According to Boltzmann transport with scattering in proportion to the density of states (r²SCAN's bands fitted to HSE06's, with spin-orbit coupling), Sc2WB6 (R-3m, no. 166) (temperature: 600, bands: hse06, doping: 20) has a S (n-type, 10²⁰ cm⁻³, 600 K, τ ∝ 1/DOS) of -31 μV K⁻¹ and a thermoelectric power for 10²⁰ holes/cm³ at 600 K in the DOS scattering model of -34 μV K⁻¹.

According to Boltzmann transport with scattering in proportion to the density of states (r²SCAN's bands fitted to HSE06's, with spin-orbit coupling), hR24-WB3 (temperature: 600, bands: hse06, doping: 20) has a S (n-type, 10²⁰ cm⁻³, 600 K, τ ∝ 1/DOS) of 10 μV K⁻¹ and a thermoelectric power for 10²⁰ holes/cm³ at 600 K in the DOS scattering model of 14 μV K⁻¹.

At the Boltzmann transport with scattering in proportion to the density of states (r²SCAN's bands fitted to HSE06's, with spin-orbit coupling) level, Tl3InTe4 (I-42m) (temperature: 600, bands: hse06, doping: 20) shows a S (n-type, 10²⁰ cm⁻³, 600 K, τ ∝ 1/DOS) of -59 μV K⁻¹ and a thermoelectric power for 10²⁰ holes/cm³ at 600 K in the DOS scattering model of 63 μV K⁻¹.

According to Boltzmann transport with scattering in proportion to the density of states (r²SCAN's bands fitted to HSE06's, with spin-orbit coupling), HfTeS (C2/m, no. 12) (temperature: 600, bands: hse06, doping: 20) has a S (n-type, 10²⁰ cm⁻³, 600 K, τ ∝ 1/DOS) of 102 μV K⁻¹ and a thermoelectric power for 10²⁰ holes/cm³ at 600 K in the DOS scattering model of 139 μV K⁻¹.

According to Boltzmann transport with scattering in proportion to the density of states (r²SCAN's bands fitted to HSE06's, with spin-orbit coupling), HgGeS (P21/m, no. 11) (temperature: 600, bands: hse06, doping: 20) has a S (n-type, 10²⁰ cm⁻³, 600 K, τ ∝ 1/DOS) of -60 μV K⁻¹ and a thermoelectric power for 10²⁰ holes/cm³ at 600 K in the DOS scattering model of 83 μV K⁻¹.